DFT results

When a surface Hf atom (bonded to 6 O, and to S of the adsorbate; 1.8 Å below the adsorbate-free surface's top heavy atom) beside intact adsorbed MeSH on hydroxylated monoclinic HfO2(-111), with 2.3 terminal OH and 2.3 bridging OH per nm² (coverage 0.76 per nm²) is calculated with PBEsol ΔSCF on r2SCAN+rVV10 geometries (remark: its lab check passed, but had no case like this; less sure for a transition metal in a compound), the Hf 4f7/2 binding energy shift relative to the substrate peak is 0.10 eV.